DFT results

According to r2SCAN+rVV10, the reaction O-H* + Hf(OtBu)4 → O-Hf(OtBu)3* + tBuOH (Hf(OtBu)4 = tetrakis(tert-butoxo)hafnium) at a full inhibitor layer of bis(dimethylamino)dimethylsilane (bound by SiMe2(NMe2)2 + H* → SiC4H12N* + C2H7N; 1.7 per nm²), less one molecule per cell, on amorphous HfO2 film surface with an areal OH density of 6.7/nm² (1.19 nm² cell) (remark: one patch of a glass that a learned potential made) has a smaller reactive H-O separation at the transition state of 1.20 Å, a TS H···O distance, longer reacting contact of 1.23 Å, a smaller reactive Hf-O separation at the transition state of 2.13 Å and a TS Hf···O distance, longer reacting contact of 2.50 Å. According to r2SCAN+rVV10, the reaction O-H* + RuO4 → O-RuO3(OH)* at a full inhibitor layer of benzotriazole (bound by benzotriazole + OH* → C6H4N3* + H2O; 2.1 per nm²) on amorphous SiO2 film surface with an areal OH density of 4.1/nm² (1.45 nm² cell) (remark: one patch of a glass that a learned potential made; the slab has a lower form) has a smaller reactive H-O separation at the transition state of 1.09 Å, a TS H···O distance, longer reacting contact of 1.39 Å and a reacting Ru-O distance at the transition state of 2.45 Å. According to r2SCAN+rVV10, the reaction [CO2]H* + RuO4 → [CO2]ORuO2(OH)* at a full inhibitor layer of HCOOH (bound by HCOOH + NH2* → CHO2* + NH3; 4.3 per nm²) on amorphous Si3N4 with 4.3 NH2 and 4.3 NH per nm² (1.16 nm² cell) (remark: one patch of a glass that a learned potential made; the slab has a lower form) has a reacting H-O distance at the transition state of 1.29 Å, a reacting C-O distance at the transition state of 2.11 Å and a reacting C-H distance at the transition state of 1.27 Å. At the r2SCAN+rVV10 level, the reaction [CO2]H* + RuO4 → [CO2]ORuO2(OH)* at a full inhibitor layer of HCOOH (bound by HCOOH → CHO2* + ½ H2; 7.6 per nm²) on Ru(0001) (clean surface) (1.57 nm² cell) shows a reacting H-O distance at the transition state of 1.27 Å, a reacting C-O distance at the transition state of 1.58 Å and a reacting C-H distance at the transition state of 1.28 Å.